Relaxed structures from a DFT study of these cases:
- a C dangling bond (backed by three Si) with added H near the interface of SiO2 on the polar faces of 4H-SiC (model 4)
- a C dangling bond (backed by three Si) near the interface of SiO2 on the polar faces of 4H-SiC (model 4)

They can include metastable forms and reference structures, such as a clean host or a free molecule. Learned potentials proposed many of the starting structures, and made any amorphous part.

A periodic cell (C92H7O62Si118, charge +1), relaxed in HSE06:
279
Lattice="11.0972 0 0 -0.4268 11.089 0 -0.2095 -0.4619 25.8273" pbc="T T T"
C 8.885 4.141 0.649
C 10.214 9.217 0.57
C 1.639 0.396 0.725
C 9.736 1.132 0.724
C 6.712 1.93 0.688
C 0.762 3.335 0.714
C 7.172 9.968 0.666
C 3.769 2.58 0.833
C 5.926 4.719 0.805
C 2.953 5.536 0.774
C 8.042 7.036 0.801
C 5.068 7.745 0.83
C 2.191 8.593 0.76
C 4.181 10.68 0.751
C -0.026 6.314 1.093
Si 6.318 0.162 1.258
Si 8.446 2.377 1.302
Si 1.755 6.829 1.308
Si 9.723 7.58 1.347
Si 0.801 9.759 1.329
Si 8.909 10.471 1.261
Si 3.347 0.848 1.385
Si 0.348 1.607 1.356
Si 2.482 3.819 1.36
Si 10.581 4.521 1.359
Si 7.623 5.31 1.391
Si 4.657 6.011 1.367
Si 6.763 8.254 1.391
Si 5.446 3.061 1.522
Si 3.853 8.993 1.524
C 6.352 0.134 3.194
C 0.363 1.604 3.239
C 8.47 2.357 3.212
C 1.655 6.794 3.237
C 0.793 9.733 3.224
C 8.91 10.468 3.182
C 3.354 0.851 3.27
C 2.492 3.815 3.255
C 10.603 4.568 3.261
C 7.621 5.299 3.272
C 4.656 6.022 3.264
C 9.762 7.527 3.256
C 6.773 8.263 3.27
C 5.478 3.064 3.353
C 3.809 8.993 3.353
Si 9.748 1.111 3.848
Si 1.644 0.372 3.876
Si 6.78 1.836 3.891
Si 3.764 2.574 3.917
Si 0.794 3.32 3.88
Si 8.889 4.062 3.886
Si 5.921 4.799 3.92
Si 2.943 5.532 3.87
Si -0.056 6.296 3.878
Si 8.043 7.026 3.891
Si 5.083 7.748 3.923
Si 2.078 8.522 3.893
Si 10.185 9.263 3.865
Si 7.201 9.993 3.856
Si 4.232 10.735 3.901
C 9.751 1.108 5.741
C 2.928 5.548 5.75
C 10.181 9.247 5.747
C 7.2 9.989 5.747
C 1.645 0.369 5.756
C 6.781 1.84 5.774
C 3.775 2.581 5.783
C 0.785 3.325 5.756
C 8.907 4.06 5.764
C 5.926 4.803 5.786
C -0.058 6.288 5.752
C 8.055 7.024 5.768
C 5.074 7.757 5.787
C 2.071 8.503 5.766
C 4.225 10.728 5.776
Si 11.033 -0.115 6.389
Si 8.055 0.613 6.41
Si 5.072 1.355 6.419
Si 2.068 2.097 6.4
Si 10.181 2.825 6.403
Si 7.203 3.564 6.416
Si 4.212 4.309 6.395
Si 1.221 5.049 6.383
Si 9.332 5.786 6.395
Si 6.345 6.526 6.417
Si 3.359 7.27 6.397
Si 0.363 8.014 6.395
Si 8.474 8.756 6.392
Si 5.501 9.491 6.412
Si 2.51 10.235 6.396
C -0.061 -0.113 8.275
C 8.054 0.612 8.301
C 5.074 1.349 8.305
C 2.071 2.106 8.278
C 10.183 2.824 8.299
C 7.208 3.565 8.306
C 4.216 4.304 8.267
C 1.223 5.047 8.259
C 9.328 5.782 8.277
C 6.336 6.525 8.292
C 3.358 7.266 8.276
C 0.363 8.013 8.279
C 8.473 8.751 8.277
C 5.499 9.489 8.304
C 2.511 10.232 8.28
Si 1.655 0.383 8.894
Si 9.752 1.098 8.943
Si 6.779 1.843 8.946
Si 3.787 2.584 8.898
Si 0.791 3.336 8.92
Si 8.917 4.061 8.939
Si 5.916 4.794 8.914
Si 2.934 5.53 8.883
Si -0.057 6.273 8.887
Si 8.041 7.018 8.895
Si 5.059 7.765 8.923
Si 2.082 8.502 8.896
Si 10.178 9.256 8.898
Si 7.207 9.982 8.942
Si 4.215 10.713 8.942
C 2.938 5.513 10.742
C 1.662 0.395 10.758
C 9.746 1.092 10.844
C 6.78 1.844 10.837
C 3.792 2.576 10.763
C 0.791 3.342 10.809
C 8.923 4.065 10.836
C 5.91 4.785 10.79
C -0.052 6.27 10.753
C 8.035 7.015 10.757
C 5.055 7.765 10.811
C 2.082 8.497 10.766
C 10.183 9.26 10.769
C 7.209 9.982 10.838
C 4.212 10.705 10.843
Si 1.667 6.75 11.349
Si 9.761 7.514 11.323
Si 3.368 0.881 11.433
Si 0.367 1.608 11.409
Si 5.469 3.059 11.444
Si 2.524 3.787 11.413
Si 7.612 5.288 11.414
Si 4.625 6.027 11.393
Si 6.774 8.253 11.431
Si 0.81 9.757 11.354
Si 6.352 0.12 11.483
Si 8.485 2.346 11.492
Si 10.627 4.585 11.497
Si 3.76 8.976 11.484
Si 8.913 10.447 11.522
C 9.754 7.51 13.135
C 1.704 6.693 13.185
C 0.852 9.805 13.191
C 3.407 1.037 13.348
C 0.352 1.612 13.262
C 2.643 3.66 13.31
C 7.573 5.274 13.292
C 4.604 6.028 13.259
C 6.781 8.242 13.316
C 6.35 0.12 13.379
C 8.467 2.359 13.41
C 5.309 3.009 13.357
C 10.658 4.61 13.493
C 3.735 8.974 13.451
C 8.922 10.411 13.542
C 3.781 2.575 13.77
Si 8.104 7.014 13.814
Si 1.672 0.424 13.862
Si 5.818 4.773 13.886
Si 2.937 5.457 13.868
Si 0.008 6.481 13.923
Si 5.09 7.705 13.925
Si 1.904 8.425 13.915
Si 10.355 9.104 13.929
Si 9.783 1.107 13.997
Si 6.733 1.86 14.005
Si 0.866 3.283 13.957
Si 8.872 4.116 14.017
Si 4.19 10.754 13.973
Si 7.134 9.934 14.065
H 3.763 2.59 14.862
C 0.388 8.014 15.133
O 8.442 6.98 15.422
O 1.499 0.445 15.506
O 5.655 4.894 15.512
O 2.809 5.431 15.498
O 5.362 7.495 15.537
O 10.059 1.208 15.626
O 6.924 1.911 15.632
O 0.886 3.014 15.597
O 8.619 4.358 15.638
O 4.241 10.658 15.614
O 6.745 9.846 15.687
Si 0.471 1.534 16.166
H 0.395 8.072 16.214
Si 8.46 5.751 16.482
Si 5.607 6.198 16.494
Si 5.433 10.193 16.618
Si 2.897 5.482 17.106
Si 6.718 1.829 17.228
O 7.043 6.022 17.277
O 9.781 5.758 17.4
O 1.447 6.078 17.538
O 4.302 6.253 17.458
O 6.251 0.337 17.571
O 5.512 2.838 17.567
O 0.57 1.446 17.753
O 4.842 9.186 17.772
O 3.199 4.096 17.884
O 8.006 2.018 18.205
Si -0.02 6.214 18.229
Si 4.469 3.421 18.641
O -0.316 7.778 18.552
O 10.502 10.382 19.146
Si 0.242 0.873 19.22
Si 4.565 9.602 19.329
O 3.939 -0.268 19.481
O 3.753 2.288 19.494
O 0.027 5.263 19.56
Si -0.017 8.952 19.617
O 5.403 4.303 19.656
O 10.113 1.769 19.801
Si 8.496 1.965 19.761
O 1.576 9.02 19.813
O 5.957 9.955 20.016
O 1.587 0.946 20.12
Si 3.205 0.972 20.195
O 4.003 8.368 20.232
O 2.224 6.471 20.281
O 7.935 3.38 20.368
O 7.938 0.76 20.709
Si 2.506 8.021 20.674
Si 6.452 3.884 20.827
Si 1.049 5.458 20.776
O 8.262 9.299 20.98
O 10.56 8.456 21.071
Si 7.056 10.35 21.085
O 1.765 4.149 21.416
O 5.841 2.579 21.56
O 8.543 6.755 21.715
O 3.649 1.098 21.764
Si 9.15 8.25 21.799
O 6.54 5.125 21.863
O 0.352 6.156 22.065
O 2.106 8.176 22.261
Si 4.6 2.18 22.483
O 6.536 10.088 22.609
Si 7.459 6.114 22.733
O 3.847 3.561 22.865
Si 2.458 4.339 22.88
Si 1.354 6.973 23.065
O 2.568 5.904 23.343
O 6.61 7.388 23.366
O 9.219 8.511 23.416
Si 6.233 8.956 23.727
O 5.213 1.589 23.876
O 8.201 5.204 23.902
O 4.629 9.051 23.967
O 0.826 1.355 24.138
O 7.68 2.565 24.072
O 10.147 3.363 24.108
O 1.589 3.771 24.096
O 0.048 9.954 24.091
O 2.965 -0.3 24.175
O 0.321 7.351 24.277
Si 10.391 8.611 24.531
Si 8.653 3.773 24.572
Si 1.448 -0.02 24.693
Si 0.462 2.827 24.686
Si 6.281 2.298 24.858
Si 3.46 9.654 24.884
O 7.031 9.446 25.058
O 5.758 3.853 25.236
O 2.439 8.364 25.224
H 9.536 0.681 25.452
H 2.779 5.087 25.51
H 7.806 6.575 25.538
H 3.63 2.124 25.568
H 4.801 7.298 25.566
